Computed values

Crystal & Symmetry & Case & Theory & Electronic DOS in a window of about ±0.2 eV centered on the Fermi energy [states/eV per atom] & Strain energy [meV atom⁻¹] & Half-trace of the in-plane stress tensor (compression negative) [GPa] \\
\hline
Ca$_2$PdNiZn & Imm2 & (001) in-plane biaxial strain of +3%, no out-of-plane cell relaxation & HSE12s & 0.361 & 14.09 & 3.412 \\